DFT results

LDA predicts that Ba2CaB2Se4S2 (P-1) has a computed band gap of 1.7 eV.
r2SCAN gives SnGe7 (P3m1) a volume of 24 Å³/atom.
PBEsol predicts that IrRh2Pt (I-4m2) has a computed band gap of 0.0 eV.
r2SCAN predicts that ZrAg2Au (I4/mmm) has a bulk modulus of 132 GPa.
optB88-vdW predicts that NiZrO3 (R-3) (remark: doubtful: it includes the strain energy of another functional's geometry) has a formation energy of -2.5 eV/atom.
LDA gives CoNiCuAl3 (P3m1) (under biaxial strain of +1.6% in the (11-20) plane) a computed band gap of 0.0 eV.
PBEsol predicts that Ba2SeS5 (C2) has a hole mass (harmonic mean over directions) of 0.741 m_e and a highest zone-centre vibration of the computed cell of 466.4 cm⁻¹.
r2SCAN gives Au2CdGeSe2Te2 (Fmm2) a volume of 29 Å³/atom.
HSE06 predicts that TaNbN2 (Pmm2) has a density of states within about 0.2 eV of the Fermi level of 0.025 states/eV per atom.
HSE06 gives SrLaAu2P2 (P-3m1) (ε_[11-20] = -1.2%, uniaxial) a computed band gap of 0.0 eV.
MACE-MPA-0+D3(BJ) (machine-learned potential) predicts that GeSn2S5Se (P3m1) has a shear modulus (Hill average) of 18.56 GPa, a Young's modulus (Hill average) of 47.82 GPa, an elastic constant C11 of 121.6 GPa, an elastic constant C12 of 51.18 GPa, an elastic constant C13 of 12.78 GPa and an elastic constant C33 of 31.35 GPa.
PBEsol predicts that Cu6TeSe6 (R-3m) has a volume of 20 Å³/atom.
M05-2X gives Sc3AlN4 (Cmmm) a computed smallest direct gap of 4.173 eV.
LDA gives HgP2 (P63/mmc) (remark: doubtful: it relaxed to a cell whose proportions differ from the given one's by over 8%; without LO-TO splitting) a highest zone-center phonon frequency of 510 cm-1.
r2SCAN+D3(BJ) predicts that Hf2S3Te (P3m1) (remark: without LO-TO splitting) has a highest zone-center phonon frequency of 320 cm-1.
HSE06 predicts that Na2ZrO3 (C2/c) (in the unit cell of Na2TiO3) has a computed smallest direct gap of 5.592 eV.